{"formula": "PdCuAu2", "sg": "P4/mmm", "xc": "r2SCAN", "Pd-site Vzz [×10²¹ V/m²]": -2.79, "Pd quadrupolar asymmetry parameter ηQ": 0.00, "abs(CQ) for Pd [MHz]": 44.5, "Pd NQR frequency ν_NQR (highest line) [MHz]": 13.4, "Cu-site Vzz [×10²¹ V/m²]": 0.39, "Cu quadrupolar asymmetry parameter ηQ": 0.00}
{"formula": "K3Mg2CoF9", "sg": "P-3m1", "xc": "r2SCAN+U", "Mg-site Vzz [×10²¹ V/m²]": 0.014, "Mg quadrupolar asymmetry parameter ηQ": 0.00, "abs(CQ) for Mg [MHz]": 0.069, "Mg NQR frequency ν_NQR (highest line) [MHz]": 0.021, "Co-site Vzz [×10²¹ V/m²]": 9.72, "Co quadrupolar asymmetry parameter ηQ": 0.00}